Computed values

We ran DFT (r2SCAN) on Ba2SrTi3O9 (#164) (remark: doubtful) and found that its hole mass (harmonic mean over directions) is 1.183 m_e.
When AuAlC2O6 (R-3) is calculated with BLYP (remark: doubtful), the hole mass (harmonic mean over directions) is 3.237 m_e.
When Cs2NaAlF6 (#225) (on the lattice of Cs2NaFeF6) is calculated with AM05 (remark: doubtful), the hole mass (harmonic mean over directions) is 3.800 m_e.
When Sc3LaO6 (#146) is calculated with DFT (PBE) (remark: doubtful), the hole mass (harmonic mean over directions) is 2.232 m_e.
When InScZnO4 (#160) (+2% biaxial strain in the (0001) plane) is calculated with DFT (PBEsol), the hole mass (harmonic mean over directions) is 0.677 m_e.
When ordered NaTa0.5Nb0.5O3 (#83) (+3% biaxial strain in the (001) plane, other dimensions held) is calculated with DFT (PBE) (remark: doubtful), the hole mass (harmonic mean over directions) is 1.688 m_e.
When GaAlAs2 (Cm) is calculated with DFT (r2SCAN), the hole mass (harmonic mean over directions) is 0.212 m_e.
We ran DFT (PBE) on BaPbZr2O6 (#25) (+4.5% shear strain between [001] and [100]) (remark: doubtful) and found that its hole mass (harmonic mean over directions) is 1.694 m_e.
We ran DFT (PBE) on ordered Hf0.5Zr0.5GeO4 (#82) (+3% biaxial strain in the (100) plane) and found that its hole mass (harmonic mean over directions) is 1.315 m_e, its energy relative to the unstrained cell is 18.63 meV/atom and its mean in-plane stress, positive in tension is 9.116 GPa.
When BiOBr (#62) (+2.25% biaxial strain in the (001) plane, other dimensions held) is calculated with DFT (PBEsol), the hole mass (harmonic mean over directions) is 1.090 m_e, the energy relative to the unstrained cell is 6.316 meV/atom and the mean in-plane stress, positive in tension is 1.917 GPa.
When ZnSiN2 (#166) is calculated with GLLB-SC, the hole mass (harmonic mean over directions) is 0.670 m_e.
We ran DFT (PBE) on Ga2LuAlO6 (#146) (+2% uniaxial strain along [0001], other dimensions held) and found that its hole mass (harmonic mean over directions) is 2.148 m_e, its energy relative to the unstrained cell is 3.060 meV/atom and its uniaxial stress, positive in tension is 4.925 GPa.
When Sc2O3 (R3m) (+2.4% uniaxial strain along [11-20], other dimensions held) is calculated with DFT (PBE), the hole mass (harmonic mean over directions) is 0.962 m_e, the energy relative to the unstrained cell is 5.028 meV/atom and the uniaxial stress, positive in tension is 5.574 GPa.
When Cd4SbB3O10 (#8) is calculated with PBE+D3, the hole mass (harmonic mean over directions) is 2.655 m_e.
We ran DFT (LDA) on In6WO12 (#148) (+4.5% biaxial strain in the (0001) plane) and found that its hole mass (harmonic mean over directions) is 4.149 m_e.
We ran DFT (r2SCAN) on HfGeO4 (#113) and found that its hole mass (harmonic mean over directions) is 1.888 m_e, its shear modulus (Hill average) is 124.2 GPa, its Young's modulus (Hill average) is 316.9 GPa, its elastic constant C11 is 305.6 GPa and its elastic constant C12 is 190.6 GPa.